YNi2In (space group R-3m) / MACE-MPA-0 (machine-learned potential) / elastic constant C44 36.28 GPa / Poisson's ratio (Hill average) 0.286 / longitudinal speed of sound in a polycrystal 3.762 km/s / transverse speed of sound in a polycrystal 2.059 km/s / elastic Debye temperature 260.3 K
lithium silver lutetium telluride LiAg3Lu4Te8 (space group P-3m1) / PET-MAD-S 1.6 (machine-learned potential) / elastic constant C44 13.48 GPa / highest zone-centre vibration of the computed cell 257.9 cm⁻¹ / energy of mixing from LiLuTe2 and AgLuTe2 in the P-3m1 structure -1.292 meV/atom / Poisson's ratio (Hill average) 0.330 / longitudinal speed of sound in a polycrystal 3.064 km/s / transverse speed of sound in a polycrystal 1.542 km/s
rubidium silver cobalt chloride Rb2AgCoCl6 (space group P-3m1) / PET-OMat-S (machine-learned potential) / elastic constant C44 0.37 GPa / Poisson's ratio (Hill average) 0.345
sodium thallium aluminum fluoride NaTl2AlF6 (space group Fm-3m) / DFT (PBEsol) / elastic constant C44 20.05 GPa / Poisson's ratio (Hill average) 0.323 / longitudinal speed of sound in a polycrystal 3.415 km/s / transverse speed of sound in a polycrystal 1.747 km/s / elastic Debye temperature 239.8 K
GaBP2 (space group P3m1) / DFT (PBEsol) / elastic constant C44 62.45 GPa / Poisson's ratio (Hill average) 0.229 / Vickers hardness (empirical estimate) 10.94 GPa / longitudinal speed of sound in a polycrystal 7.372 km/s / transverse speed of sound in a polycrystal 4.369 km/s / elastic Debye temperature 576.8 K
Nb5Ru3 intermetallic (space group P4/mmm) / PET-OMAD-S (machine-learned potential) / elastic constant C44 61.14 GPa / Poisson's ratio (Hill average) 0.394 / longitudinal speed of sound in a polycrystal 5.296 km/s / transverse speed of sound in a polycrystal 2.214 km/s / elastic Debye temperature 295.7 K
Ni4Cu5 intermetallic (space group I4/mmm) / MEAM (force field) / elastic constant C44 102.0 GPa / Poisson's ratio (Hill average) 0.315 / longitudinal speed of sound in a polycrystal 5.322 km/s / transverse speed of sound in a polycrystal 2.767 km/s / elastic Debye temperature 409.7 K
CaGa2SnO6 (space group R-3) / DFT (PBEsol) / elastic constant C44 36.82 GPa / highest zone-centre vibration of the computed cell 592.6 cm⁻¹ / Poisson's ratio (Hill average) 0.278 / longitudinal speed of sound in a polycrystal 6.182 km/s / transverse speed of sound in a polycrystal 3.427 km/s / elastic Debye temperature 484.3 K
HfZr2Cu intermetallic (space group P4/mmm) / MACE-MPA-0 (machine-learned potential) / elastic constant C44 61.99 GPa / Poisson's ratio (Hill average) 0.332 / longitudinal speed of sound in a polycrystal 4.307 km/s / transverse speed of sound in a polycrystal 2.160 km/s / elastic Debye temperature 265.1 K
Ti2CoZn intermetallic (space group P4/mmm) / PET-OMat-S (machine-learned potential) / elastic constant C44 35.02 GPa / Poisson's ratio (Hill average) 0.382 / longitudinal speed of sound in a polycrystal 5.307 km/s / transverse speed of sound in a polycrystal 2.319 km/s / elastic Debye temperature 320.8 K
ScGeTaO6 (space group P4_2nm) / SevenNet-0 (machine-learned potential) / elastic constant C44 88.49 GPa / Poisson's ratio (Hill average) 0.288 / longitudinal speed of sound in a polycrystal 7.066 km/s / transverse speed of sound in a polycrystal 3.853 km/s / elastic Debye temperature 569.6 K
ScAuZnAl intermetallic (space group F-43m) / DFT (PBEsol) / elastic constant C44 58.75 GPa / Poisson's ratio (Hill average) 0.359 / longitudinal speed of sound in a polycrystal 4.371 km/s / transverse speed of sound in a polycrystal 2.052 km/s / elastic Debye temperature 269.8 K